TaNbW6 (P4/mmm) by PET-OMat-S (machine-learned potential) => formation energy -0.1 eV atom⁻¹
CuNiBa₂As₂ (No. 187), same cell size and shape as Ba₂NiAuAs₂ by r²SCAN => electronic DOS in a window of about ±0.2 eV centered on the Fermi energy 0.508 states/eV per atom, degree of spin polarisation around E_F -43.38 %, maximum site-projected spin moment 0.273 μB, isotropically averaged Drude plasma energy 2.624 eV, ab-plane unscreened plasma frequency 3.209 eV, orientationally averaged ρλ figure of merit 27.03 10⁻¹⁶ Ω m²
In₄AsPSb₂ (No. 82), -1% [001] uniaxial strain by r²SCAN => energy difference ΔE with respect to the unstrained lattice 0.445 meV/atom, uniaxial normal stress (compression negative) -0.457 GPa
W₃Hf (No. 123) by PBEsol => bulk elastic modulus 252 GPa
AlSc₂YN₄ (No. 166), (101̄0)-plane biaxial strain: -1.6% by M06-SX => theoretical band gap 1.3 eV
TlSbF₆ (No. 12) by PBEsol (remark: doubtful) => harmonic average of the effective mass of holes over crystal directions 1.721 m_e
Mn7S3Te4 (Imm2) by HSE06 (remark: not the ground state) => theoretical band gap 1.1 eV
Ga₃RhLa (No. 107) by PBEsol => wavenumber of the lowest-lying optical phonon at the Brillouin zone centre (negative if imaginary) 66.81 cm-1
ZnAg₂MgCa (No. 22) by r2SCAN+D3(BJ)-ATM+SOC => electronic DOS in a window of about ±0.4 eV centered on the Fermi energy 0.436 states/eV per atom
BiNi₆V (No. 123), -3% (001) biaxial strain, out-of-plane dimension fixed by HISS => electronic DOS in a window of about ±0.2 eV centered on the Fermi energy 0.431 states/eV per atom, energy difference ΔE with respect to the unstrained lattice 32.23 meV/atom, mean in-plane stress σ_∥ (positive = tensile) -15.68 GPa
AuCuLu₂ (No. 225), same cell size and shape as Y₂CuAu by PBEsol => electronic DOS in a window of about ±0.2 eV centered on the Fermi energy 0.533 states/eV per atom, average v_F 5.065 10⁵ m/s
GaIr₂YCa (No. 44) by HSE06 (remark: without LO-TO splitting) => ω_max(Γ) 235 cm-1
BaSiF₆ (No. 148) by PBEsol => wavenumber of the lowest-lying optical phonon at the Brillouin zone centre (negative if imaginary) 84.37 cm-1, average ε_∞ 2.153, long-wavelength index of refraction (isotropic average) 1.467, birefringence (n_e − n_o) -0.003
Ti₆O (No. 162), +2% [112̄0] uniaxial strain by r²SCAN => mean transverse strain ε_trans -0.588 %
Pt₆VTa (No. 65), (001)-plane biaxial strain: +2.4% by HSE06 (remark: without LO-TO splitting) => ω_max(Γ) 209 cm-1
AlGaAsSb (No. 25) by HSE06 => theoretical direct band gap 1.006 eV